Simulation summary

According to PBEsol, Cu₂ZnSnS₃Se (P1, No. 1) (P1 ordering, 42% unlike pairs) has an E − E(P1 order, 50% unlike pairs) of 0.969 meV atom⁻¹.

According to PET-OMAD-S (machine-learned potential), InGa₃Al₂P₂As₄ (P1, No. 1) has an E − E(P1 order, 50% unlike pairs) of 1.251 meV atom⁻¹.

According to PET-MAD-S 1.6 (machine-learned potential), Hg₂MgZn₃Se₆ (P1, No. 1) (P1 ordering, 43% unlike pairs) has an E − E(P1 order, 50% unlike pairs) of -1.545 meV atom⁻¹.